Computed values

LC-ωPBE-D3(BJ)/SMD//B3LYP-D4 predicts that the aqueous cleavage of the Si-N bond of Si(OH)3-N(CH3)2 (a cluster model of SiCN) by water (helped by H3PO4) (3 further explicit waters, etchant at 1 mol/L, associative path) (remark: this method missed its lab check; the change with temperature is unreliable; ωB97M-V's Si-N barriers are far below those from measured etch rates) has a log10 of the Eyring rate constant per bond (s⁻¹) at 80 °C and 1 M etchant of 7.4 and a log10 of the Eyring rate constant per bond (s⁻¹) at 160 °C and 1 M etchant of 8.5.
HSE06 hybrid DFT gives a dangling bond of Si3≡Si• type near the Si(001)/HfSiO4 interface (0.6 Å into the silicon from its lower (001) interface with HfSiO4 (interface 2)) (remark: one site in one model; this method failed its lab check) an effective U for charge state 0 of 0.76 eV.
vdW-DF2 gives the BCl3/RuAl(110) adsorption system with a bare substrate (adsorbed without dissociation, 1.00/nm²) (remark: the same calculation in r2SCAN+rVV10 missed its lab check; at best metastable, as a reacted form is lower in r2SCAN+rVV10) an adsorption energy E_ads (negative = exothermic) of -0.37 eV.
HSE06 hybrid DFT gives defect complex V_O + 2 H near the heterointerface of an amorphous HfO2 film on amorphous InGaZn4O7 (distance from interface 1 into the amorphous InGaZn4O7: 0.6 Å) (remark: one site in one model; shallow levels aren't counted; the passivant doesn't stay bonded at the defect; a nearby site is lower; a lower state of another sort isn't counted) a stable charge state at the VBM of amorphous InGaZn4O7 of 4 e and a q(E_F = E_CBM), a-InGaZn4O7 of 2 e.